Task: estimate the transition-state theory on r2SCAN+rVV10 result for one HCl molecule in a-SiO₂ (at the bottleneck of one simulation cell, within a ring of 9 Si and 9 O, centered 2.05 Å from the nearest atom of the unperturbed glass, shortest contact H···O 1.70 Å) (remark: not checked against measurements; a learned potential made the glass; may hold only below about 10^5 Pa; uncertain by an order of magnitude or more; a real film may be far more permeable).
Answer: log10 of that cell's dilute-gas permeability in mol/(m s Pa) at 25 °C -37.6